Calculations on orthorhombic CuInUSe3 (copper indium uranium selenide) (Cmcm) with r2SCAN+rVV10 shifted to the HSE06 gap yield a zero-frequency electronic refractive index of 2.98, a high-frequency relative permittivity of 8.86, a refractive index at 589 nm of 3.07, an optical anisotropy Δn in the long-wavelength limit of 0.202, a Δn at 589 nm of 0.513 and an E_onset (direct absorption, α = 1/μm) of 1.72 eV.
With r2SCAN shifted to the HSE06 gap, we obtain for SrNb8O14 (Pbam) a n_a(589 nm) of 3.20, a refractive index at 589 nm for light polarized along b of 3.08 and a refractive index n_c at 589 nm of 3.35.